Formula, Space group, Case, Theory, Remark, Result
Mg3CdTe4, P-43m, "Sn on Mg's site, an ordered alloy", DD-RSH-CAM, "spin-orbit coupling matters here, and is left out", transition level above valence band (+2/+1) 1.28 eV; transition level below conduction band (+2/+1) 2.08 eV; transition level above valence band (+1/0) 1.62 eV; transition level below conduction band (+1/0) 1.73 eV
interstitial fluorine in amorphous indium gallium zinc oxide (In:Ga:Zn = 2:1:1), -, "site where it relaxes to a fluoride ion in charge state -1, F coordinated to two In atoms at 2.22 and 2.23 Å, E_F at the CBM, relative to ½F2", r2SCAN, a learned potential made the glass; not checked against measurements; one site in one model, formation energy (charge -1) -3.20 eV
an O vacancy near the interface of SiO2 on the polar faces of Al0.25Ga0.75N, -, "1.0 Å into the amorphous SiO2 from interface 1, the metal face, (0001), of Al0.25Ga0.75N against SiO2", HSE06, one site in one model; one charge is only metastable; this method missed its lab check, transition level above valence band of Al0.25Ga0.75N (0/-2) 3.97 eV
regular Ga-O bond near the interface of Al2O3 on Al0.25Ga0.75N(0001), -, "0.1 Å into the amorphous Al2O3 from interface 1, the Ga face, (0001), of Al0.25Ga0.75N against Al2O3, total charge 0, reaction: Ga-O + H2 → Ga-H + H-O", r2SCAN, one path at one site in one model; not checked against measurements, forward barrier 1.01 eV; reverse barrier 0.46 eV; reaction energy (final less initial state) 0.55 eV
Co substituting for W at the coincidence interface of tetragonal WSi2(110) with Si-terminated 3C-SiC(111), -, "0.71 nm² of interface per solute atom, surface cell ratio 4:9, relative rotation 0.2°, residual SiC strain -1.7% / -2.5%", PBEsol, "the same calculation in r2SCAN missed its lab check; an idealized interface, with no sites tried inside the SiC; includes a transfer of charge that parted faces wouldn't have", Rice-Wang change in the work of separation per solute atom (negative if embrittling) (solute on the SiC fracture surface) 1.86 eV
"Ti/C co-substituted B1-Al0.67Sc0.33N (Ti on 8.33% of cation sites, C on 8.33% of anion sites)", -, "0 GPa, Al28Sc16Ti4C4N44 quasirandom supercell, single configuration", HSE06 on r2SCAN+rVV10 geometries, the same calculation in r2SCAN+rVV10 missed its lab check; sensitive to the k-mesh or electronic state, energy relative to the wurtzite phase 74.9 meV per formula unit
niobium (Nb), "Im-3m, cubic", "freestanding 0.7 nm thick membrane with (110) surface orientation, made, thickness: 3 atomic layers, adsorbate: O (ordered, top side only), coverage: 6.4 atoms/nm²", r2SCAN, this method missed its lab check on elements' work functions, work function (mean of the top and bottom faces) 4.71 eV
amorphous In-Zn-O with In:Zn = 1:5, -, "O atom (neighbours Zn at 1.90 Å (which has 4 O), Zn at 1.96 Å (4 O), Zn at 1.98 Å (3 O), Zn at 2.01 Å (4 O); H at 2.27 Å; 2.27 Å from the defect) at interstitial H (charge -1; as H on metal; nearest metals Zn at 1.6 Å, Zn at 1.7 Å, Zn at 2.4 Å, Zn at 2.5 Å and In at 3.1 Å)", HSE06 ΔSCF on r2SCAN geometries, "not checked against measurements; a learned potential made the glass; usually not the lowest form at this charge; without the cell's charged background, about 0.2 eV higher per unit of positive charge", core-level O 1s binding-energy shift (relative to its element's mean in the defect-free film) 0.12 eV
NiHCl(ads) → NiCl(ads) + H(ads) on Al-terminated NiAl(100), -, -, optB88-vdW//rev-vdW-DF2, the same calculation in rev-vdW-DF2 missed its lab check, activation barrier from the adsorbed reactant 0.61 eV
hafnium nitride (HfN), "Fm-3m, cubic", Cl bound to the Hf vacancy, r2SCAN, "not checked against measurements; the small cell strains the interstitial, raising its energy", log10 of the vacancies per host atom needed to trap half of the Cl (100 °C) -53.1; log10 of the vacancies per host atom needed to trap half of the Cl (400 °C) -29.6; log10 of the vacancies per host atom needed to trap half of the Cl (800 °C) -18.8
amorphous In-Zn-O with In:Zn = 5:1, -, "O atom (bonded to 4 In at 2.05 to 2.32 Å), non-defective cell, melt-quench realization 4", HSE06 on r2SCAN geometries, such values missed their lab check; a learned potential made the glass, quadrupole coupling C_Q of ¹⁷O -2.97 MHz
amorphous indium gallium zinc oxide with an atomic ratio of In:Ga:Zn = 3:2:1, -, "O atom (bonded to 1 In and 2 Ga; to 2 In and 2 Ga without the defect; 2.45 Å from the defect) at an O vacancy holding two H (charge +2; as one H on metal and a hydroxyl; the missing O was bonded to 3 In and 1 Ga; nearest metals In at 2.1 Å, In at 2.2 Å, Ga at 2.4 Å, In at 2.4 Å and Ga at 3.7 Å)", r2SCAN, "such values missed their lab check; a learned potential made the glass; the sign means little, as η is near 1", quadrupole coupling C_Q of ¹⁷O -3.49 MHz; field-gradient asymmetry η 0.98